DFT (PBEsol) predicts that a neutral vacancy on the N sublattice (VN) (site 5 of 8) in GeSi5N8 in Pm, No. 6 (28-atom simulation cell) (remark: doubtful) has a total spin moment ms of the cell of 0.499 μB and a largest on-site spin moment of 0.070 μB.
DFT (PBEsol) gives a neutral vacancy on the In sublattice (VIn) in Y3InN4 in R-3m, No. 166 (32-atom supercell under +1.2% (0001) biaxial strain ({111} of the parent cubic lattice)) (remark: doubtful) a total spin moment ms of the cell of 1.063 μB.
PBE+D3(BJ) gives the neutral H interstitial (H_i) in β-trigermanium tetranitride (28-atom simulation cell) (remark: doubtful) a total spin moment ms of the cell of 0.166 μB and a largest on-site spin moment of 0.006 μB.
HSE06+D3(BJ) predicts that a Te substitutional (TeAs) in a sheet of arsenic (As) (+2% in-plane biaxial strain, 1 in 32 substituted) (remark: doubtful) has a total spin moment ms of the cell of 1 μB.
r2SCAN meta-GGA predicts that a neutral vacancy on the Cl sublattice (VCl) (next to 1 Ti) in Cs4TiGeCl12 in R-3m, No. 166 (36-atom simulation cell) (remark: doubtful: the moment doesn't fit the electron count, so bands are partly filled on this k-mesh) has a total spin moment ms of the cell of 0.604 μB and a largest on-site spin moment of 0.528 μB.
DFT (PBEsol) predicts that a Ge dopant on a Ru site (GeRu) in LaSc2RuO6 in R3, No. 146 (substituted fraction x = 1/4) has a total spin moment ms of the cell of 2 μB and a largest on-site spin moment of 0.401 μB.
HSE06 hybrid DFT predicts that a Pb dopant on a Ga site (PbGa) (next to 1 Al and 3 Se) in a sheet of Al4Ga2Te3Se3 (dopant: Pb, 25%) (remark: doubtful) has a total spin moment ms of the cell of 1 μB.
r2SCAN meta-GGA predicts that a neutral vacancy on the Hf sublattice (VHf) (site 2 of 2) in Hf2GeSiO8 in I-4m2, No. 119 (48-atom simulation cell) has a total spin moment ms of the cell of 4 μB and a largest on-site spin moment of 0.363 μB.
PBEsol+D3(BJ) gives a P dopant on a S site (PS) in Sn2SSe3 in P3m1, No. 156 (substituted fraction x = 1/4) (remark: doubtful) a total spin moment ms of the cell of 0.091 μB and a largest on-site spin moment of 0.040 μB.
DFT (PBE) gives a Cu dopant on a Ni site (CuNi) in MnNiTi2O6 in R3, No. 146 (substituted fraction x = 1/4) a total spin moment ms of the cell of 13 μB and a largest on-site spin moment of 4.201 μB.
DFT (PBE) predicts that a Bi dopant on a Pb site (BiPb) in lead zirconate titanate 50/50 (Pb2ZrTiO6) in I4mm, No. 107 (dopant: Bi, 25%) (remark: doubtful) has a total spin moment ms of the cell of 0.482 μB and a largest on-site spin moment of 0.354 μB.
DFT-LDA predicts that Si substituting for In (next to 1 In and 3 Se) in In3GaTe2Se2 in P3m1 (1 in 12) (remark: doubtful) has a total spin moment ms of the cell of 0.013 μB and a largest on-site spin moment of 0.001 μB.
DFT (PBEsol) gives a neutral vacancy on the As sublattice (VAs) in Al5P3As2 in I-4m2, No. 119 (50-atom simulation cell) a total spin moment ms of the cell of 1 μB and a largest on-site spin moment of 0.045 μB.
HSE06 hybrid DFT predicts that a Bi dopant on a Se site (BiSe) in CdHgSe2 in P-4m2, No. 115 (dopant: Bi, 6.25%) has a total spin moment ms of the cell of 3 μB and a largest on-site spin moment of 0.468 μB.
DFT (PBEsol) gives a Nb dopant on a Ti site (NbTi) in hafnium titanate (HfTiO4) in P21, No. 4 (dopant: Nb, 25%) a total spin moment ms of the cell of 1 μB and a largest on-site spin moment of 0.244 μB.
RPBE gives a neutral vacancy on the Si sublattice (VSi) in jadeite (NaAlSi2O6) in C2/c, No. 15 (40-atom simulation cell) a total spin moment ms of the cell of 3.998 μB and a largest on-site spin moment of 0.966 μB.